crystal  case  functional  remark  result
aqueous H2O2 + Hf(OH)3(OHfF2(OH)) reaction that gives HfF2(OH)(OOH) + Hf(OH)4  undissociated molecules at 1 mol/L in pure water, no explicit solvent  ωB97M-V/SMD//B3LYP-D4  checked against only a few measurements  Gibbs energy of reaction at 25 °C 7.6 kJ/mol; electronic energy of reaction 21.2 kJ/mol
formation of SiF2(CH3)(OP(O)(OH)2) and SiH3(OH) from SiF2(CH3)(OSiH3) and H3PO4 in water  undissociated molecules at 1 mol/L in pure water, no explicit solvent  DLPNO-CCSD(T)/CBS//B3LYP-D4 plus ωB97M-V/SMD solvation  checked against only a few measurements  Gibbs energy of reaction at 25 °C 18.1 kJ/mol
the aqueous reaction CH3C(O)OOH + SiF3(SiH(SiH3)2) → CH3COOH + SiF3(OSiH(SiH3)2)  undissociated molecules at 1 mol/L in pure water, no explicit solvent  r²SCAN-D4/SMD//B3LYP-D4  checked against only a few measurements  Gibbs energy of reaction at 25 °C -496.0 kJ/mol
the aqueous reaction H3PO4 + Al(OH)2(PH2)(H2O) → P(O)(OH)2(OAl(OH)2(H2O)) + PH3  undissociated molecules at 1 mol/L in pure water, no explicit solvent  PBE0-D3(BJ)/SMD//B3LYP-D4  checked against only a few measurements  Gibbs energy of reaction at 25 °C -121.5 kJ/mol